Computed values

At the DD-PBE0 on HSE06 geometries level, a defect pair of substitutional Nb on the Hf site and substitutional Lu on the Hf site in monoclinic hafnia (charge -1, spin 1/2, about C1 symmetry, nucleus: Lu with 7 O at 2.15 to 2.34 Å, part of the defect, 3.29 Å from the atom with the most spin) (remark: the isotropic part lacks core polarization) shows an isotropic ¹⁷⁵Lu hyperfine coupling a of 15.9 MHz and an anisotropic ¹⁷⁵Lu hyperfine constant b (A∥ = a + 2b) of 0.77 MHz.